Calculated properties

- clean Ir(111), N atom (bonded to 2 C and Si, and to Ir of the surface; one of 2 alike) of intact adsorbed SiMe2(NMe2)2, coverage 0.98 × 10¹⁴ cm⁻²: r²SCAN ΔSCF on r²SCAN+rVV10 geometries (remark: its lab check passed, but had no case like this) binding energy of the N 1s photoemission line (zero at the Fermi level, calibrated using one measured line) 399.59 eV
- bare Ru(0001), reaction Hf(NMe2)4 → C8H23HfN4* + H* (by C-H scission; Hf(NMe2)4 = tetrakis(dimethylamido)hafnium) at a full inhibitor layer of methanesulfonic acid (bound by MeSO3H → CH3SO3* + ½ H2; 5.7 per nm²), less one molecule per cell,, 1.57 nm² cell, gas at 10 Pa: transition-state theory on optB88-vdW//r²SCAN+rVV10 (remark: not checked against measurements; a product has no bond to the surface, and might desorb; assumes that the H is carried off; the inhibitors move aside, over an unknown barrier; with estimated vibrations) log10 of net reaction events per site per second at 150 °C, disregarding competing reactions 3.2, log10 of net reaction events per site per second at 250 °C, disregarding competing reactions 1.7, log10 of net reaction events per site per second at 350 °C, disregarding competing reactions 0.4
- acetylacetone (enol) adsorbed on amorphous SiO2 with 4.1 OH per nm², coverage 0.69 per nm², intact: HSE06-D3//r²SCAN+rVV10 (remark: the same calculation in r2SCAN+rVV10 missed its lab check; one small patch, and a learned potential made the glass; the surface is metastable, as it has a lower form) adsorption energy E_ads (negative = exothermic) -1.19 eV
- the product complex of the gas-phase ligand exchange NbBr5 + Zn(C2H5)2 → Nb(C2H5)Br4 + Zn(C2H5)Br, singlet: ωB97X-D3(BJ) r(Nb–Br) of the scissile bond 2.73 Å, Nb-Br MBO (bond broken on reaction) 0.67, r(Zn–C) of the scissile bond 4.22 Å, Zn-C MBO (bond broken on reaction) 0.00, r(Nb–C) for the bond made in the reaction 2.15 Å, MBO(Nb–C) for the bond formed during the reaction 1.09
- amorphous In-Ga-Zn-O (In:Ga:Zn = 5:1:6), In atom (bonded to 5 O; 3.37 Å from the defect) at interstitial H (charge -1; as H on metal; nearest metals In at 1.8 Å, Zn at 2.2 Å, Zn at 2.5 Å, Zn at 3.2 Å and In at 3.3 Å): r²SCAN (remark: not checked against measurements; a learned potential made the glass; usually not the lowest form at this charge; without the cell's charged background, about 0.2 eV higher per unit of positive charge; with the core hole its sign may differ) In 1s binding energy shift in the initial-state approximation, relative to the In mean in the pristine film -0.45 eV, initial-state contribution to the In 1s binding energy shift, referenced to the same atom with no defect present -0.08 eV
- amorphous InGaZnO4 (cooled at 3 K/ps), O atom (neighbours Zn at 1.96 Å (which has 4 O), Zn at 2.02 Å (4 O), Zn at 2.09 Å (4 O), In at 2.20 Å (6 O)), defect-free, quenched sample 7: HSE06 ΔSCF on r²SCAN geometries (remark: not checked against measurements; a learned potential made the glass) O 1s core-level binding energy shift relative to the O average in the defect-free film -0.12 eV
- an isolated pair of neutral V and As atoms, lowest electronic state found, relative to the separate atoms: scalar-relativistic PBE0 (remark: not checked against measurements) pair interaction energy at an interatomic distance of 2 Å -1.689 eV
- elementary step SiCl2I2* → SiCl2I* + I* at the Co/Si-terminated (100) surface of CoSi: RPBE//rev-vdW-DF2 E_TS − E(gas-phase reactant) -0.07 eV
- O vacancy with 2 added H atoms near the amorphous Al2O3/amorphous InGaZnO4 interface, 1.2 Å from interface 1 on the amorphous Al2O3 side: HISS (remark: one site in one model; shallow levels aren't counted; the passivant doesn't stay bonded at the defect; includes a wider rearrangement of the stack; its depth differs with its charge) stable defect charge at E_F − E_V = 0, with E_V that of a-InGaZnO4 4 e, charge state of lowest formation energy at the conduction band minimum of amorphous InGaZnO4 2 e
- SiGe (F-43m) at a substitutional Bi doping level of 7.3×10²⁰ cm⁻³ (Ge-site dopant fraction x = 3.12%), ordered alloy, periodically repeated neutral dopants, lattice constants fixed at the undoped r2SCAN values, no SOC: r²SCAN (remark: the same calculation in HSE06 missed its lab check) Fermi energy E_F above the valence-band maximum (VBM) 0.937 eV, electron conductivity effective mass 0.362 m_0, intraband plasma frequency 1.67 eV
- amorphous HfO2 with 6.7 OH/nm², reaction O-H* + HfI4 → O-HfI3* + HI at a full inhibitor layer of butanethiol (bound by BuSH + OH* → C4H9S* + H2O; 3.3 per nm²), less one molecule per cell,, supercell area of 1.19 nm²: rev-vdW-DF2//r²SCAN+rVV10 (remark: not checked against measurements; an unconfirmed saddle; one patch of a glass that a learned potential made) transition-state energy relative to the separated reactants -0.64 eV, reaction barrier from the adsorbed state 0.68 eV, ΔE_TS = E_TS(with inhibitor) − E_TS(without inhibitor), best site on each surface 1.09 eV
- In-Ga-O in the amorphous phase (In:Ga at. ratio 1:5), O atom (bonded to 3 Ga; 2.70 Å from the defect) at an O vacancy holding one H (charge +1; as H on metal; the missing O was bonded to 3 Ga; nearest metals Ga at 1.8 Å, Ga at 1.8 Å, Ga at 2.2 Å, Ga at 3.5 Å and Ga at 3.9 Å): r²SCAN (remark: not checked against measurements; a learned potential made the glass; without the cell's charged background, about 0.2 eV higher per unit of positive charge; with the core hole its sign may differ) O 1s binding energy shift in the initial-state approximation, relative to the O mean in the pristine film 0.14 eV, initial-state contribution to the O 1s binding energy shift, referenced to the same atom with no defect present 0.36 eV
- a-MoO3 with 4.1 OH/nm² (Mo native oxide model), ethanol adsorbed, 1.46 nm² slab cell, gas phase at 10 Pa: transition-state theory on rev-vdW-DF2//r²SCAN+rVV10 (remark: not checked against measurements; one patch of a glass that a learned potential made) log10 θ_mol,eq (fractional, non-reactive) at 250 °C -3.0
- tetragonal BaAuSn3 (I4mm), structure optimized with r2SCAN: r²SCAN average Fermi velocity 10.5 ×10⁵ m/s
- rutile-type TiO2–GeO2 superlattice with (100) interfaces, bilayer period of 3 + 3 cation planes, zero-stress P2/m phase, directions indexed as in ideal rutile: PBEsol on r²SCAN+rVV10 geometries (remark: this method missed its lab check) electronic dielectric constant along a 5.54, optical dielectric constant along the b axis 5.71, ε_∞ along c 6.80
- amorphous In-Ga-Zn oxide (In:Ga:Zn = 2:1:1), O atom (neighbours In at 2.08 Å (which has 6 O), In at 2.16 Å (5 O), In at 2.26 Å (5 O), In at 2.26 Å (6 O)), defect-free, quenched sample 3, 1 eV broadening, energy scale calibrated to ZnO's measured peak: r²SCAN with half a core hole (remark: such values missed their lab check; a learned potential made the glass) photon energy at which the O K-edge absorption cross section first reaches 0.25 Mb 531.23 eV, spectral centroid E_c of the oxygen K-edge absorption in the range 528 to 548 eV 538.38 eV, position of the 1st of 3 absorption peaks at the O K edge 533.0 eV, O K-edge XAS peak position (peak 2 of 3) 538.4 eV, O K-edge absorption peak energy (3rd of 3 peaks) 541.5 eV
- gas-phase dissociative ionization e⁻ + GeMe3F → GeMe2F + CH3⁺ + 2 e⁻: ωB97M-V//ωB97X-D3(BJ) (remark: not checked against measurements) thermodynamic threshold energy at 0 K 13.20 eV
- amorphous In-Ga-Zn-O (In:Ga:Zn = 1:4:1), O atom (bonded to 2 In and 2 Ga; 3.22 Å from the defect) at interstitial H (charge -1; as H on metal; nearest metals In at 1.9 Å, In at 2.0 Å, Zn at 2.8 Å, In at 2.9 Å and Ga at 3.2 Å): HSE06 on r²SCAN geometries (remark: such values missed their lab check; a learned potential made the glass; usually not the lowest form at this charge) C_Q(¹⁷O) 2.36 MHz
- SiC (P63mc), recoiling Si atom, 4H polytype, on one of the polytype's inequivalent sites, bonded to 4 C, 192-atom cell at 0 K, kicked about 3° off the line of one of its bonds, towards that neighbour, 3° from pointing at a bonded neighbour, 109° from the c axis, on a line that passes 0.1 Å from the C atom 1.9 Å ahead: r²SCAN molecular dynamics peak displacement of the struck atom (11.9 eV recoil) 0.79 Å, peak displacement of the struck atom (14.3 eV recoil) 0.86 Å, peak displacement of the struck atom (17.2 eV recoil) 0.94 Å, peak displacement of the struck atom (20.6 eV recoil) 1.03 Å, peak displacement of the struck atom (22.6 eV recoil) 1.09 Å, peak displacement of the struck atom (24.8 eV recoil) 1.15 Å
- ligand redistribution BCl3(g) + Si2H6(g) → BHCl2(g) + SiH3SiH2Cl(g): transition-state theory with Eckart tunneling on r²SCAN-D4//ωB97X-D3(BJ) (remark: not checked against measurements) log10(k_∞/cm³ molecule⁻¹ s⁻¹) at 100 °C -27.2, log10(k_∞/cm³ molecule⁻¹ s⁻¹) at 200 °C -24.4, log10(k_∞/cm³ molecule⁻¹ s⁻¹) at 300 °C -22.5, log10(k_∞/cm³ molecule⁻¹ s⁻¹) at 400 °C -21.2
- vacant O site in amorphous In–Zn oxide (In:Zn = 1:5), E_F = E_CBM, μ = ½E(O2): HSE06 (relaxed in HSE06) (remark: a learned potential made the glass; not checked against measurements) sample-to-sample standard deviation of the lowest-energy-site formation energy, charge state +2 0.24 eV, sample-to-sample standard deviation of the lowest-energy-site formation energy, charge state 0 0.23 eV
- anatase titanium(IV) oxide (I41/amd), Au_Ti, optimal growth conditions for doping, Au at 0 eV and Ti at -7.8 eV on a chemical-potential scale where the pure elements are 0: r²SCAN with HSE06 band edges (remark: not checked against measurements) ΔE_f(q = +1) with the Fermi energy at the VBM 2.06 eV, ΔE_f(q = 0) with the Fermi energy at the VBM 4.10 eV, ΔE_f(q = -1) with the Fermi energy at the VBM 6.17 eV, ΔE_f(q = -2) with the Fermi energy at the VBM 8.99 eV, ΔE_f(q = -3) with the Fermi energy at the VBM 11.34 eV, E_form (E_F at midgap) 3.87 eV
- the gas-phase dissociative electron attachment e⁻ + MoEtCl → MoEt⁻ + Cl: PBE0-D3(BJ)//ωB97X-D3(BJ) (remark: not checked against measurements) thermodynamic threshold energy at 0 K 4.05 eV
- D019 Ni3Sn: r²SCAN + SOC (remark: not checked against measurements) λ_e-ph 0.162, λ_tr along the a axis 0.170, transport electron-phonon coupling constant λ_tr along c 0.170, logarithmically averaged phonon energy ħω_log 17.9 meV